Computed values

At the GGA-PBEsol level, YScTa2Ir4Sb4 [No. 6] (1:1 superlattice) shows an average electron effective mass of 0.62 m_e.
At the PET-MAD-S 1.6 (machine-learned potential) level, WC-type ZrTe shows an E_f of -1.06 eV per atom.
According to HSE06@PBE, a two-dimensional structure of CdBr2 (parallel bilayer, Br-on-Br stacking) has a calculated Eg of 4.24 eV.
At the SevenNet-0 (machine-learned potential) level, BaEuCu2Se2F2 [No. 99] (1:1 superlattice) shows a Debye characteristic temperature from elastic data of 218.7 K.
At the rVV10 level, ZrSe2 [No. 160] shows a compression modulus of 38 GPa.
According to GGA-PBEsol, ordered Mg0.5Zn0.5O [No. 156] (2:2 superlattice) has a volume per atom of 11.8 A^3/atom.
At the r2SCAN+rVV10 level, a two-dimensional structure of GeSb2Se4 shows an E_f of -0.19 eV per atom.
According to PET-MAD-S 1.6 (machine-learned potential), HfSnPb [No. 12] (2:2 superlattice) has a G_Hill of 24.61 GPa, an E_Hill of 66.71 GPa, a Poisson's ratio (Hill) of 0.355, a vL (polycrystal) of 3.064 km s⁻¹, a transverse sound velocity vt of the polycrystalline aggregate of 1.451 km s⁻¹ and a Debye characteristic temperature from elastic data of 168.8 K.